Computed values

Task: estimate the r²SCAN result for Ir2 Zr3 (P-3m1).
Answer: Bader volume averaged over Zr sites 14.8 Å³ and Bader volume averaged over Ir sites 29.0 Å³

Task: estimate the r²SCAN result for ordered Hf1.5Ti1.5Al (Pmmm).
Answer: Bader volume averaged over Hf sites 20.2 Å³, Bader volume averaged over Ti sites 14.5 Å³ and Bader volume averaged over Al sites 21.9 Å³

Q: What does r²SCAN give for Al1 Mn2 Zn6 (Fmmm)?
A: The Bader volume averaged over Mn sites is 13.6 Å³, the Bader volume averaged over Zn sites is 14.6 Å³ and the Bader volume averaged over Al sites is 11.4 Å³.

Q: What does r²SCAN give for Ag1 Np1 S3 Tl1 (Cmcm)?
A: The Bader volume averaged over Tl sites is 30.2 Å³, the Bader volume averaged over Ag sites is 19.2 Å³, the Bader volume averaged over Np sites is 19.1 Å³ and the Bader volume averaged over S sites is 27.2 Å³.

Task: estimate the r²SCAN result for Ag1 Al2 Au2 (P-1).
Answer: Bader volume averaged over Ag sites 19.0 Å³, Bader volume averaged over Au sites 24.7 Å³ and Bader volume averaged over Al sites 8.1 Å³

Task: estimate the r²SCAN result for La6CO5 (C2/m).
Answer: Bader volume averaged over La sites 20.9 Å³, Bader volume averaged over C sites 18.2 Å³ and Bader volume averaged over O sites 13.8 Å³

Task: estimate the r²SCAN result for Zr2GeC MAX phase (P6_3/mmc).
Answer: Bader volume averaged over Zr sites 13.5 Å³, Bader volume averaged over Ge sites 24.5 Å³ and Bader volume averaged over C sites 14.7 Å³

Task: estimate the r²SCAN result for Ga7 In12 Sn1 (R-3).
Answer: Bader volume averaged over In sites 25.0 Å³, Bader volume averaged over Ga sites 22.2 Å³ and Bader volume averaged over Sn sites 26.1 Å³

Task: estimate the r²SCAN result for Sr2Cu6Ge2P3 (I4/mmm).
Answer: Bader volume averaged over Sr sites 17.0 Å³, Bader volume averaged over Cu sites 13.5 Å³, Bader volume averaged over Ge sites 19.6 Å³ and Bader volume averaged over P sites 20.1 Å³

Task: estimate the r2SCAN+U result for Cu6MgOF11 (P1).
Answer: Bader volume averaged over Cu sites 10.3 Å³, Bader volume averaged over Mg sites 4.8 Å³, Bader volume averaged over O sites 11.5 Å³ and Bader volume averaged over F sites 12.9 Å³

Q: What does r²SCAN give for Zr5Ag (P4/mmm)?
A: The Bader volume averaged over Zr sites is 21.9 Å³ and the Bader volume averaged over Ag sites is 24.0 Å³.

Q: What does r2SCAN+U give for Cr1 F5 Fr1 (Pnma)?
A: The Bader volume averaged over Fr sites is 39.2 Å³, the Bader volume averaged over Cr sites is 6.5 Å³ and the Bader volume averaged over F sites is 15.3 Å³.

Q: What does r²SCAN give for Al3 Si2 Y3 (Cmcm)?
A: The Bader volume averaged over Y sites is 17.1 Å³, the Bader volume averaged over Al sites is 17.6 Å³ and the Bader volume averaged over Si sites is 32.0 Å³.

Task: estimate the r²SCAN result for Al1 Na1 O3 Rb2 (C2/m).
Answer: Bader volume averaged over Rb sites 24.5 Å³, Bader volume averaged over Na sites 9.5 Å³, Bader volume averaged over Al sites 3.7 Å³ and Bader volume averaged over O sites 19.5 Å³

Task: estimate the r²SCAN result for rubidium auride (Pm-3m).
Answer: Bader volume averaged over Rb sites 27.0 Å³ and Bader volume averaged over Au sites 41.8 Å³

Task: estimate the r²SCAN result for Au1 Ge1 La4 N1 (Cmcm).
Answer: Bader volume averaged over La sites 24.6 Å³, Bader volume averaged over Au sites 40.6 Å³, Bader volume averaged over Ge sites 39.6 Å³ and Bader volume averaged over N sites 15.0 Å³

Task: estimate the r²SCAN result for Ni1 Pt3 Y4 (Pmm2).
Answer: Bader volume averaged over Y sites 15.6 Å³, Bader volume averaged over Ni sites 23.3 Å³ and Bader volume averaged over Pt sites 29.3 Å³

Q: What does r²SCAN give for PrCo2Al8 (Pbam)?
A: The Bader volume averaged over Pr sites is 21.0 Å³, the Bader volume averaged over Co sites is 30.6 Å³ and the Bader volume averaged over Al sites is 11.9 Å³.

Q: What does r²SCAN give for O7 Pd2 Tl2 (Fd-3m)?
A: The Bader volume averaged over Tl sites is 15.1 Å³, the Bader volume averaged over Pd sites is 11.1 Å³ and the Bader volume averaged over O sites is 11.1 Å³.

Task: estimate the r²SCAN result for La8 Pd1 Rh2 Ru1 (P2/m).
Answer: Bader volume averaged over La sites 31.8 Å³, Bader volume averaged over Ru sites 35.5 Å³, Bader volume averaged over Rh sites 36.0 Å³ and Bader volume averaged over Pd sites 37.5 Å³

Q: What does r²SCAN give for Ge2 La5 Pd1 (Pbam)?
A: The Bader volume averaged over La sites is 26.3 Å³, the Bader volume averaged over Pd sites is 34.0 Å³ and the Bader volume averaged over Ge sites is 36.1 Å³.

Task: estimate the r²SCAN result for iron diantimonide (Pnnm).
Answer: Bader volume averaged over Fe sites 13.3 Å³ and Bader volume averaged over Sb sites 25.0 Å³

Q: What does r²SCAN give for La2 Np1 S5 (Pnma)?
A: The Bader volume averaged over La sites is 20.5 Å³, the Bader volume averaged over Np sites is 18.6 Å³ and the Bader volume averaged over S sites is 25.8 Å³.

Q: What does r²SCAN give for C3 Cs1 Mn1 N3 S3 (P2_1/c)?
A: The Bader volume averaged over Cs sites is 39.4 Å³, the Bader volume averaged over Mn sites is 11.0 Å³, the Bader volume averaged over C sites is 11.4 Å³, the Bader volume averaged over N sites is 19.4 Å³ and the Bader volume averaged over S sites is 30.8 Å³.

Q: What does r²SCAN give for In4 Pd1 Pt1 Sr2 (Amm2)?
A: The Bader volume averaged over Sr sites is 19.7 Å³, the Bader volume averaged over Pd sites is 24.8 Å³, the Bader volume averaged over Pt sites is 28.0 Å³ and the Bader volume averaged over In sites is 26.2 Å³.

Q: What does r2SCAN+rVV10 give for Br12 Ca3 Cs4 Tl1 (Im-3m)?
A: The Bader volume averaged over Cs sites is 42.3 Å³, the Bader volume averaged over Tl sites is 22.6 Å³, the Bader volume averaged over Ca sites is 13.2 Å³ and the Bader volume averaged over Br sites is 41.9 Å³.

Q: What does r²SCAN give for Pd1 Sn3 Sr2 (Cm)?
A: The Bader volume averaged over Sr sites is 20.5 Å³, the Bader volume averaged over Pd sites is 27.7 Å³ and the Bader volume averaged over Sn sites is 32.5 Å³.

Task: estimate the r²SCAN result for B2 Cu1 Nb2 Ru5 (P4/mbm).
Answer: Bader volume averaged over Nb sites 12.6 Å³, Bader volume averaged over Ru sites 15.2 Å³, Bader volume averaged over Cu sites 11.1 Å³ and Bader volume averaged over B sites 7.1 Å³

Q: What does r²SCAN give for Cr1 Pt2 Rh1 (I-4m2)?
A: The Bader volume averaged over Cr sites is 9.5 Å³, the Bader volume averaged over Rh sites is 14.5 Å³ and the Bader volume averaged over Pt sites is 16.8 Å³.

Q: What does r2SCAN+rVV10 give for C15H19NO4 (P-1)?
A: The Bader volume averaged over C sites is 8.4 Å³, the Bader volume averaged over H sites is 5.9 Å³, the Bader volume averaged over O sites is 16.3 Å³ and the Bader volume averaged over N sites is 13.2 Å³.

Task: estimate the r²SCAN result for Ba1 Ca9 Sr3 (Cc).
Answer: Bader volume averaged over Ba sites 44.5 Å³, Bader volume averaged over Sr sites 37.2 Å³ and Bader volume averaged over Ca sites 52.1 Å³

Q: What does r²SCAN give for Sr6(BP4O16)(PO4) (I-4c2)?
A: The Bader volume averaged over Sr sites is 17.4 Å³, the Bader volume averaged over B sites is 1.1 Å³, the Bader volume averaged over P sites is 2.8 Å³ and the Bader volume averaged over O sites is 16.2 Å³.